DFT results

[HSE06 ΔSCF on r2SCAN+rVV10 geometries] non-crystalline HfO₂ carrying 6.7 OH per nm² of surface, C atom (in CH3Cl2Si; bonded to 3 H and Si) of reacted SiMeCl3 (split into CH3Cl2Si (on O) and Cl (on Hf)), surface coverage 0.84 nm⁻² (remark: not checked against measurements; one small patch, and a learned potential made the glass; other products may be lower): core-level C 1s binding-energy shift (relative to C bonded to 3 H and Si in gaseous SiMeCl3) = -1.84 eV
[RPBE ΔSCF on r2SCAN+rVV10 geometries] bare W(110), C atom (bonded to 3 H and C; one of 2 alike) of intact adsorbed iPrOH, coverage 0.88 per nm² (remark: not checked against measurements; the hole is probably overscreened in this small cell): core-level C 1s binding-energy shift (relative to C bonded to 3 H and C in gaseous iPrOH, a mean over 2 such atoms, after adding the adsorbate-free surface's work function) = -0.50 eV
[RPBE ΔSCF on r2SCAN+rVV10 geometries] bare NiSi(010), in the setting Pnma, whose b is the shortest axis, C atom (bonded to 3 H and N; one of 4 alike) of intact adsorbed W(NtBu)2(NMe2)2, coverage 0.44 per nm² (remark: not checked against measurements; the thin slab distorts; the surface is metastable, as it has a lower form; partly dissociated, with a bond stretched by over 18%): core-level C 1s binding-energy shift (relative to C bonded to 3 H and N in gaseous W(NtBu)2(NMe2)2, after adding the adsorbate-free surface's work function) = -0.77 eV
[r2SCAN ΔSCF on r2SCAN+rVV10 geometries] non-crystalline SiO₂ carrying 4.1 OH per nm² of surface, C atom (in C8H20HfO4; bonded to 2 H, O and C; C-O 1.41 Å, C-C 1.52 Å; one of 3 alike) of reacted Hf(OEt)4 (split into C6H15HfO3 (on O) and C2H5O (on Si)), surface coverage 0.34 nm⁻² (remark: not checked against measurements; one small patch, and a learned potential made the glass; the surface is metastable, as it has a lower form; other products may be lower): core-level C 1s binding-energy shift (relative to C bonded to 2 H, O and C in gaseous Hf(OEt)4) = -0.49 eV, initial-state part of the C 1s shift (relative to C bonded to 2 H, O and C in gaseous Hf(OEt)4) = 0.08 eV
[r2SCAN ΔSCF on r2SCAN+rVV10 geometries] hydroxylated m-ZrO₂(1̄11) at a bridging OH coverage of 4.5 nm⁻², C atom (bonded to N and 2 C; C-N 1.37 Å, C-C 1.40 to 1.41 Å) of intact adsorbed benzotriazole, surface coverage 0.75 nm⁻² (remark: not checked against measurements; at best metastable, as a reacted form is lower; a bond of the surface opens): core-level C 1s binding-energy shift (relative to C bonded to N and 2 C in gaseous benzotriazole, 1.38, 1.40 and 1.41 Å from its heavy neighbours) = -0.63 eV, initial-state part of the C 1s shift (relative to C bonded to N and 2 C in gaseous benzotriazole, 1.38, 1.40 and 1.41 Å from its heavy neighbours) = 0.38 eV, final-state (screening) part of the C 1s shift (relative to C bonded to N and 2 C in gaseous benzotriazole, 1.38, 1.40 and 1.41 Å from its heavy neighbours) = -1.01 eV
[PBEsol ΔSCF on r2SCAN+rVV10 geometries] Mo(110) with half a monolayer of O adsorbed at three-fold hollows in a (2×1) pattern, C atom (in C2H6N; bonded to 3 H and N; one of 2 alike) of reacted HfCp(NMe2)3 (split into C9H17HfN2 (on Mo and O) and C2H6N (on Mo)), surface coverage 0.89 nm⁻² (remark: not checked against measurements; other products may be lower): C 1s CLS (ref.: C bonded to 3 H and N in HfCp(NMe2)3 gas, WF of adsorbate-free surface added) = -0.40 eV
[RPBE ΔSCF on r2SCAN+rVV10 geometries] H/Ru(0001) (1 ML, fcc hollow), C atom (in C8H23N2Si; bonded to 2 H, N and C; C-N 1.46 Å, C-C 1.52 Å; one of 2 alike) of reacted SiH2(NEt2)2 (turned into C8H23N2Si (with H from the slab, on Ru)), surface coverage 0.63 nm⁻² (remark: not checked against measurements; other products may be lower; the hole is probably overscreened in this small cell): core-level C 1s binding-energy shift (relative to C bonded to 2 H, N and C in gaseous SiH2(NEt2)2, after adding the adsorbate-free surface's work function) = -0.30 eV
[r2SCAN ΔSCF on r2SCAN+rVV10 geometries] clean Co(0001), C atom (bonded to 3 H and C; one of 3 alike) of intact adsorbed tBuCOOH, surface coverage 1.19 nm⁻² (remark: not checked against measurements; the hole is probably overscreened in this small cell; a charge-transfer final state, so the main line may lie higher): core-level C 1s binding-energy shift (relative to C bonded to 3 H and C in gaseous tBuCOOH, a mean over 3 such atoms, after adding the adsorbate-free surface's work function) = 0.39 eV, final-state (screening) part of the C 1s shift (relative to C bonded to 3 H and C in gaseous tBuCOOH, a mean over 3 such atoms, after adding the adsorbate-free surface's work function) = -1.00 eV